First-principles data

DFT (PBE) gives ScIn2AlO6 (#187) a G_Hill of 68.72 GPa, an E_VRH of 180.9 GPa, a C11 of 255.7 GPa, a C12 of 146.5 GPa and a C13 of 104.2 GPa. DFT (PBEsol) predicts that eta2-AlCu has a N(E) within ~0.2 eV of E_F of 0.208 states/eV per atom and a total energy with respect to the P-1 structure of 0.53 meV per atom. hybrid DFT (HSE06) gives ordered SnZr0.5Ti0.5O3 (#99) (at 4 gigapascals) (remark: doubtful: the step to a band edge, which was taken from another method's bands, may not hold here) a calculated minimum direct band gap of 3.540 eV. DFT (PBEsol) predicts that InGaAlP3 (Pmm2) has a CBM effective mass of 0.25 m_0. DFT (r2SCAN) predicts that CaMg2As2 (#164) has a lowest optical phonon frequency at Γ (imaginary shown as negative) of 114.8 1/cm. optB88-vdW gives BiSb3Se3Te3 (R3m) (remark: doubtful: it includes the strain energy of another functional's geometry) a heat of formation of -0.2 eV/atom. DFT (PBEsol) gives ordered Mg0.25Zn0.75O (#156) ((0001)-plane biaxial strain: -2%) a strain energy of 6.714 meV per atom and a mean biaxial stress (tension positive) of -4.435 GPa. AM05 predicts that chromium mononitride (CrN) (#187) ((11-20)-plane biaxial strain: +1.2%) has a N(E) within ~0.2 eV of E_F of 0.659 states/eV per atom, an average electron speed at the Fermi level of 3.453 10⁵ m/s, a strain energy of 6.521 meV per atom and a mean biaxial stress (tension positive) of 11.24 GPa.